Crystal & Symmetry & Theory & Remark & CBM effective mass [m_e] \\
\hline
Ti$_{2}$Sn$_{3}$S$_{10}$ & P$\bar{3}$m1, trigonal & r2SCAN+D3(BJ) & - & 1.04 \\
NbS$_{2}$F$_{2}$ & P$\bar{1}$, triclinic & HSE06+D3(BJ) & - & 1.85 \\
Au$_{2}$In$_{2}$Se$_{3}$S & Pm, monoclinic & PBEsol+D3(BJ) & doubtful: it relaxed to a cell whose proportions differ from the given one's by over 8% & 0.26 \\
KMg$_{2}$Cd$_{2}$As$_{3}$ & R$\bar{3}$m, rhombohedral & mBEEF & - & 0.06 \\
KNaTeBrCl$_{5}$ & P1, triclinic & r2SCAN meta-GGA & doubtful & 1.49 \\
Na$_{2}$Be$_{2}$PAs & P$\bar{6}$m2, hexagonal & LDA+SOC & - & 0.51 \\
AcLaTl$_{2}$S$_{4}$ & P2/m, monoclinic & LAK & doubtful & 1.06 \\
ZrSn3S4Se4 & P3m1 & HSE06+D3(BJ) & - & 0.45 \\
CsLiHgTe2 & Cmme & GGA-PBEsol & doubtful & 0.46 \\
MgCdZn$_{2}$TeSe$_{3}$ & Cm, monoclinic & r2SCAN meta-GGA & - & 0.14 \\
Cs2TeF4Cl2 & I4/mmm & SG4 & doubtful & 2.03 \\
Sr2CdPSb & Cmc21 & r2SCAN meta-GGA & - & 0.17 \\
LuCN2F & Cmcm & DFT-LDA & - & 0.50 \\
RbCdBiBr$_{3}$Cl$_{3}$ & P1, triclinic & HSE06 hybrid DFT & - & 0.98 \\
sodium bismuth sulfide (NaBiS$_{2}$) & R3m, rhombohedral & TASK & - & 0.32 \\
BiPS$_{2}$I$_{2}$ & Pm, monoclinic & r2SCAN+D3(BJ) & - & 0.36 \\